DFT results

We ran SOGGA on O substituting for F in RbScHgF6 in P312 (16.7% O) and found that its total spin magnetic moment of the cell is 1 μB and its maximum site-projected spin moment is 0.714 μB.

When In on the Cd site (In_Cd) (site 5 of 5) in orthorhombic Cd5ZnSe5Te in No. 25 (on 1 of 10 sublattice sites) is calculated with HSE06 (remark: doubtful: a missing or small moment may come from starting with too little spin, or none), the total spin magnetic moment of the cell is 0.000 μB and the maximum site-projected spin moment is 0.000 μB.

We ran PBEsol on Pd on the Ta site (Pd_Ta) in orthorhombic Ta2O5 (tantalum pentoxide) in No. 65 (on 1 of 8 sublattice sites) and found that its total spin magnetic moment of the cell is 0.993 μB and its maximum site-projected spin moment is 0.214 μB.

We ran optB88-vdW on Re on the Lu site (Re_Lu) in M-type lutetium tantalate in No. 15 (25% Re substitution) and found that its total spin magnetic moment of the cell is 2 μB and its maximum site-projected spin moment is 1.658 μB.

When Al on the Si site (Al_Si) in orthorhombic CuInSiO4 in No. 74 (on 1 of 6 sublattice sites) is calculated with PBEsol, the total spin magnetic moment of the cell is 0.927 μB and the maximum site-projected spin moment is 0.195 μB.

When Pt on the Ga site (Pt_Ga) in wolframite-type gallium tantalate (25% Pt substitution) is calculated with PBEsol (remark: doubtful: the moment doesn't fit the electron count, so bands are partly filled on this k-mesh), the total spin magnetic moment of the cell is 0.561 μB and the maximum site-projected spin moment is 0.254 μB.

We ran r²SCAN+D3(BJ) on F on the O site (F_O) (site 4 of 4) in monazite-type calcium selenate (on 1 of 16 sublattice sites) and found that its total spin magnetic moment of the cell is 1 μB and its maximum site-projected spin moment is 0.257 μB.

We ran LDA (VWN) on Ni on the Pt site (Ni_Pt) (next to 2 Cu and 10 Pt) in tetragonal Pt8Cu in No. 139 (12.5% Ni substitution) (remark: doubtful) and found that its total spin magnetic moment of the cell is 0.000 μB.